formula & system & functional & remark & log₁₀ of the net reaction rate per surface site (s⁻¹) at 150 °C, side reactions ignored & log₁₀ of the net reaction rate per surface site (s⁻¹) at 250 °C, side reactions ignored & log₁₀ of the net reaction rate per surface site (s⁻¹) at 350 °C, side reactions ignored & log₁₀ of the net reaction rate per surface site (s⁻¹) at 450 °C, side reactions ignored \\
\hline
amorphous SiO2 with 4.1 OH/nm² & reaction O-H* + MoOF4 → O-MoOF3* + HF, surface cell area 1.45 nm², p = 10 Pa & transition-state theory on rev-vdW-DF2//r2SCAN+rVV10 & this method missed its lab check on sticking probabilities; one patch of a glass that a learned potential made; the slab has a lower form & 4.1 & 3.6 & 2.9 & 2.4 \\